Simulation summary

Within DFT-PBEsol, Nb₄Ni₃Pt [Fmm2] (remark: doubtful: the cell and its end members may not have kept one structure) is found to have a mixing energy relative to NbPt and NbNi in the Pmma structure of 21.35 meV per atom.